Task: estimate the HSE06 result for O on As's site next to interstitial H in zinc-blende GaAs (space group F-43m) (charge +1, spin 1/2, about Cs symmetry, nucleus: H with 1 O at 0.99 Å, part of the defect, 2.26 Å from the atom with the most spin) (remark: this charge is never the stable one).
Answer: isotropic ¹H hyperfine coupling a -14.7 MHz, axial ¹H hyperfine coupling b (A∥ = a + 2b) 20.1 MHz, net spin on the atom (in its Voronoi cell) 0.230 electrons, net s spin on the atom (in its PAW sphere) -0.002 electrons and net p spin on the atom (in its PAW sphere) 0.013 electrons

Task: estimate the r2SCAN on HSE06 geometries result for the complex formed by substitutional Ca on the Al site and a H interstitial defect in wurtzite aluminium nitride (space group P6<sub>3</sub>mc) (charge +1, spin 1/2, about C1 symmetry, nucleus: H with 1 N at 1.03 Å, part of the defect, 4.69 Å from the atom with the most spin).
Answer: isotropic ¹H hyperfine coupling a 0.60 MHz, axial ¹H hyperfine coupling b (A∥ = a + 2b) 0.91 MHz and net spin on the atom (in its Voronoi cell) 0.001 electrons

Task: estimate the PBEsol on HSE06 geometries result for interstitial H next to interstitial H in α-quartz GeO2 (space group P3121) (charge +1, spin 1/2, about C1 symmetry, nucleus: H with 1 O at 0.98 Å, part of the defect, 2.47 Å from the atom with the most spin) (remark: this charge is never the stable one).
Answer: isotropic ¹H hyperfine coupling a -1.93 MHz, axial ¹H hyperfine coupling b (A∥ = a + 2b) 2.92 MHz and net spin on the atom (in its Voronoi cell) 0.004 electrons

Task: estimate the DD-PBE0 on HSE06 geometries result for the complex formed by substitutional In on the Hf site and a H interstitial defect in monoclinic hafnium(IV) oxide (space group P2<sub>1</sub>/c) (charge -1, spin 1/2, about C1 symmetry, nucleus: H with 1 O at 0.98 Å and 1 Hf at 2.38 Å, part of the defect, 2.38 Å from the atom with the most spin) (remark: this charge is never the stable one).
Answer: isotropic ¹H hyperfine coupling a 7.49 MHz, axial ¹H hyperfine coupling b (A∥ = a + 2b) 1.98 MHz and net spin on the atom (in its Voronoi cell) 0.011 electrons

Q: What does DD-PBE0 on HSE06 geometries give for the complex formed by substitutional P on the Si site and a H interstitial defect in hafnon (hafnium(IV) silicate) (charge -1, spin 1/2, about C1 symmetry, nucleus: H with 1 P at 1.40 Å, part of the defect, 1.4 Å from the atom with the most spin) (remark: this charge is never the stable one)?
A: The isotropic ¹H hyperfine coupling a is 95.9 MHz, the axial ¹H hyperfine coupling b (A∥ = a + 2b) is 7.02 MHz and the net spin on the atom (in its Voronoi cell) is 0.086 electrons.

Q: What does DD-PBE0 on HSE06 geometries give for the complex formed by substitutional Be on the B site and a H interstitial defect in BN (boron nitride) (space group F-43m) (charge -1, spin 1/2, about C3v symmetry, nucleus: H with 1 Be at 1.49 Å and 3 B at 1.62 Å, part of the defect and with the most spin) (remark: this charge is never the stable one)?
A: The isotropic ¹H hyperfine coupling a is 1271 MHz, the axial ¹H hyperfine coupling b (A∥ = a + 2b) is 1.45 MHz and the net spin on the atom (in its Voronoi cell) is 0.474 electrons.

Q: What does DD-PBE0 on HSE06 geometries give for the complex formed by a H interstitial defect and a H interstitial defect in cubic yttrium sesquioxide (charge +1, spin 1/2, about C1 symmetry, nucleus: H with 1 O at 0.99 Å and 3 Y at 2.33 to 2.68 Å, part of the defect, 4.67 Å from the atom with the most spin) (remark: this charge is never the stable one)?
A: The isotropic ¹H hyperfine coupling a is -0.06 MHz, the axial ¹H hyperfine coupling b (A∥ = a + 2b) is 0.71 MHz and the net spin on the atom (in its Voronoi cell) is 0.000 electrons.